Calculated properties

crystal, space group, system, method, result
WMo11, #71, +1.8% shear strain between [001] and [010], DFT (r2SCAN), nearest-neighbor distance averaged over all atoms 2.708 Å; minimum distance from W to its nearest neighbors 2.713 Å; longest W bond length in the first coordination shell 2.757 Å
karrooite (MgTi2O5), -, +5.4% shear strain between [010] and [100], DFT (r2SCAN), nearest-neighbor distance averaged over all atoms 1.889 Å; minimum distance from O to its nearest neighbors 1.812 Å; longest O bond length in the first coordination shell 2.193 Å
La2Co2ZnCd, #164, on the lattice of La2Pd2ZnCd, DFT (r2SCAN), nearest-neighbor distance averaged over all atoms 2.865 Å; average distance from the Co site to its 3 nearest neighbors 2.670 Å
In5GaAs2Sb4, Pm, "+1% uniaxial strain along [010], other dimensions held", DFT (r2SCAN), nearest-neighbor distance averaged over all atoms 2.889 Å; minimum distance from Sb to its nearest neighbors 2.981 Å; longest Sb bond length in the first coordination shell 3.126 Å
VRuGa, #194, on the lattice of VNiGa, DFT (r2SCAN), nearest-neighbor distance averaged over all atoms 2.436 Å; average distance from the Ru site to its 11 nearest neighbors 2.585 Å
In2Ga2PSb3, #156, "-2.4% biaxial strain in the (0001) plane, other dimensions held", DFT (r2SCAN), nearest-neighbor distance averaged over all atoms 2.615 Å; minimum distance from P to its nearest neighbors 2.537 Å; longest P bond length in the first coordination shell 2.538 Å
Zn4NiAuGa2, #123, on the lattice of Zn4NiCuGa2, DFT (r2SCAN), nearest-neighbor distance averaged over all atoms 2.491 Å; average distance from the Au site to its 10 nearest neighbors 2.654 Å
GaAuTe2, #166, on the lattice of ScAuTe2, DFT (r2SCAN), nearest-neighbor distance averaged over all atoms 2.972 Å; average distance from the Ga site to its 6 nearest neighbors 2.992 Å
CdTiN2, #141, on the lattice of CdHfN2, DFT (r2SCAN), nearest-neighbor distance averaged over all atoms 2.140 Å; average distance from the Ti site to its 6 nearest neighbors 2.226 Å
RuIr3, #221, on the lattice of FeIr3, DFT (r2SCAN), nearest-neighbor distance averaged over all atoms 2.699 Å; average distance from the Ru site to its 12 nearest neighbors 2.699 Å
MoCoPt2, #25, spins up-up-down-down, DFT-PBEsol, nearest-neighbor distance averaged over all atoms 2.664 Å
Ba2SiO4, #11, "-3.6% biaxial strain in the (100) plane, other dimensions held", hybrid DFT (HSE06), nearest-neighbor distance averaged over all atoms 1.913 Å; minimum distance from Si to its nearest neighbors 1.628 Å; longest Si bond length in the first coordination shell 1.631 Å
Zn4SiGe3O12, Cm, "+3% biaxial strain in the (010) plane, other dimensions held", hybrid DFT (HSE06), nearest-neighbor distance averaged over all atoms 1.752 Å; minimum distance from Zn to its nearest neighbors 1.946 Å; longest Zn bond length in the first coordination shell 1.983 Å
LaAgO2, #194, on the lattice of GdAgO2, DFT-PBEsol, nearest-neighbor distance averaged over all atoms 2.062 Å; average distance from the La site to its 6 nearest neighbors 2.327 Å
ZrWS3Se, #6, "+4.5% uniaxial strain along [001], other dimensions held", r2SCAN+rVV10, nearest-neighbor distance averaged over all atoms 2.488 Å; minimum distance from W to its nearest neighbors 2.442 Å; longest W bond length in the first coordination shell 2.582 Å
Hf10Ga6N, #162, +0.75% shear strain between [11-20] and [1-100], DFT (r2SCAN), nearest-neighbor distance averaged over all atoms 2.572 Å; minimum distance from Ga to its nearest neighbors 2.734 Å; longest Ga bond length in the first coordination shell 3.470 Å
Ta6PdPt, Pm-3, "+1.6% uniaxial strain along [111], other dimensions held", DFT (r2SCAN), nearest-neighbor distance averaged over all atoms 2.669 Å; minimum distance from Pt to its nearest neighbors 2.894 Å; longest Pt bond length in the first coordination shell 2.914 Å
PdPb, #62, on the lattice of PdSn, DFT-PBEsol, nearest-neighbor distance averaged over all atoms 2.689 Å; average distance from the Pb site to its 6 nearest neighbors 2.741 Å
Sr2Ta2O7, #36, "+3% biaxial strain in the (001) plane, other dimensions held", DFT (r2SCAN), nearest-neighbor distance averaged over all atoms 2.075 Å; minimum distance from Sr to its nearest neighbors 2.553 Å; longest Sr bond length in the first coordination shell 2.922 Å
MgNiGaO4, #74, "+1% biaxial strain in the (100) plane, other dimensions held", DFT (r2SCAN), nearest-neighbor distance averaged over all atoms 1.905 Å; minimum distance from Mg to its nearest neighbors 2.039 Å; longest Mg bond length in the first coordination shell 2.051 Å
La3YLu2O9, P3m1, "-3% biaxial strain in the (10-10) plane, other dimensions held", DFT (r2SCAN), nearest-neighbor distance averaged over all atoms 2.277 Å; minimum distance from Lu to its nearest neighbors 2.150 Å; longest Lu bond length in the first coordination shell 2.200 Å
CsTmS2, #166, "+2% biaxial strain in the (0001) plane, other dimensions held", DFT-PBEsol, nearest-neighbor distance averaged over all atoms 2.932 Å; minimum distance from Cs to its nearest neighbors 3.468 Å; longest Cs bond length in the first coordination shell 3.468 Å
In2Al2AsSb3, #42, on the lattice of Ga2Al2AsSb3, DFT (r2SCAN), nearest-neighbor distance averaged over all atoms 2.522 Å; average distance from the In site to its 4 nearest neighbors 2.684 Å
Ba2ReNiO6, #225, on the lattice of Ba2UNiO6, DFT-PBEsol, nearest-neighbor distance averaged over all atoms 2.150 Å; average distance from the Re site to its 6 nearest neighbors 1.923 Å